HSE06 gives interstitial C near the interface of SiO2 on the polar faces of 4H-SiC (0.5 Å into the 4H-SiC from interface 1, the Si face, (0001), of 4H-SiC against SiO2, bonded to 2 C + 1 Si at charge +2, bonded to 1 C + 3 Si at charge -2) (remark: one site in one model; this method missed its lab check; includes rebonding) a vertical +1-to-0 level measured from the valence band maximum of 4H-SiC of 2.80 eV, a reorganization energy in the final charge state, q = +1 → 0 of 1.49 eV, a vertical 0-to-+1 level measured from the valence band maximum of 4H-SiC of 0.65 eV, a reorganization energy in the final charge state, q = 0 → +1 of 0.66 eV and a ΔQ = (Σ mi ΔR_i²)^½ between charge states +1 and 0 of 9.9 amu^½ Å.